Simulation summary

- BaCr2Ga2O7 (space group C2/c): PBE+U net moment 0.50 μB per atom
- Fe2AlO4 spinel (space group Fd-3m), +3.6% shear strain between [001] and [110]: PBEsol net moment 1.29 μB per atom
- Co4Al3B2 (space group P4/mmm): PBE net moment 0.19 μB per atom
- Mn2OS (space group P-6m2), under an applied pressure of 10 GPa: WC net moment 1.14 μB per atom
- YMn2SbO6 (space group R3): PBE+U net moment 0.00 μB per atom
- Rb3RuF6 (space group I4/mmm): PBEsol net moment 0.10 μB per atom
- FeIn2O4 (space group Imma): PBE+U net moment 0.00 μB per atom
- MoReSn2Te8 (space group P3m1): LDA net moment 0.00 μB per atom
- Cu2CdSnO4 (space group P-3m1), biaxially strained by +1.5% in the (0001) plane: HSE06 net moment 0.07 μB per atom
- RuFe4 (space group Fmmm), +1.8% shear strain between [001] and [100]: PBEsol net moment 1.96 μB per atom
- NdIrAuSi3 (space group P-6m2): LAK net moment 0.59 μB per atom
- TiVO4 (space group I-4m2), biaxially strained by +1.2% in the (001) plane: PW91 net moment 0.17 μB per atom